Computed values

| Formula | Symmetry | Functional | N(E) within ~0.4 eV of E_F [states/eV per atom] | Near-E_F spin polarization [%] | Maximum site-projected spin moment [Bohr magnetons] | E_mix (ref. RhPd₈ and RhAu₈, both I4/mmm) [meV per atom] |
|---|---|---|---|---|---|---|
| RhPd5Au3 | Imm2 | PBEsol | 1.438 | -8.41 | 0.452 | -29.64 |